WMo3S2Se6 (Cm) (ε_biax = -4.5% in the (100) plane) was studied in r2SCAN+D3(BJ), where its cell length a equals 26.87 angstrom, its lattice constant b equals 3.119 angstrom, its cell parameter along the c axis equals 5.400 angstrom, its crystal density equals 7.551 g/cm^3, its mean NN distance equals 2.436 angstrom and its distance from sulfur to the closest atom in its first coordination shell equals 2.372 angstrom.
Within DFT-PBEsol, AsGa2AlN4 (P-4m2) (pressure: 6 GPa) is found to have a cell length a of 3.173 angstrom, a cell parameter along the c axis of 9.293 angstrom, a crystal density of 5.277 g/cm^3, a mean NN distance of 1.938 angstrom, a distance from arsenic to the closest atom in its first coordination shell of 2.126 angstrom and a longest As bond length in the first coordination shell of 2.126 angstrom.